Simulation summary

r²SCAN+rVV10 run on K₂Mg₃Te₄ (space group P1) finished: E_f = -1.14 eV atom⁻¹